1. WMoO6 (space group Pmn21): DFT-LDA electron effective mass 0.79 m_0